DFT results

compound & case & functional & remark & result \\
\hline
the gas-phase reaction Hf(NHiPr)(NMe2)3 → Hf(NH2)(NMe2)3 + propene & - & PBE0-D3(BJ) & not checked against measurements & ΔH(298 K) of reaction 79.3 kJ mol⁻¹; reaction entropy at 298 K and 1 bar 199 J/(mol K) \\
Hf$_{0.5}$Zr$_{0.5}$O$_2$ in the polar orthorhombic Pca2_1 structure with Gd replacing 12.5% and Ge replacing 6.25% of the cations, charge-balanced by vacancies on 3.12% of the O sites & cell and ions relaxed to zero stress, single Hf$_{13}$Zr$_{13}$Gd$_4$Ge$_2$O$_{62}$ SQS cell & HSE06 on r²SCAN+rVV10 geometries & not checked against measurements; 4f levels left out & calculated band gap (counting any defect levels) 5.23 eV \\